{"formula": "CaC2N2Se2", "sg": "C2/c", "case": "+3.6% uniaxial strain along [010]", "xc": "DFT (PBEsol)", "remark": "without LO-TO splitting", "highest optical phonon frequency at Γ [1/cm]": 2021}